rSCAN run on wurtzite Si0.5Ge0.5, ε_biax = +3% in the (0001) plane finished: lowest optical phonon frequency at Γ (imaginary shown as negative) = 75.26 cm-1
SevenNet-l3i5 (machine-learned potential) run on AlBCO, sheet finished: lowest optical phonon frequency at Γ (imaginary shown as negative) = 60.32 cm-1
MACE-MPA-0+D3(BJ) (machine-learned potential) run on orthorhombic HfZrTi2O8 in Pmm2, orthorhombic, uniaxially strained by +2.4% along [001] finished: lowest optical phonon frequency at Γ (imaginary shown as negative) = -121.1 cm-1
PBE run on trigonal TlAlPAs in P3m1, trigonal finished: lowest optical phonon frequency at Γ (imaginary shown as negative) = 52.93 cm-1